Simulation summary

| crystal | space group | system | theory | theoretical smallest direct gap [eV] |
|---|---|---|---|---|
| Nb2Sn3S6Se4 | Cm, No. 8 | atomically thin sheet, 2L | rVV10 | 0.364 |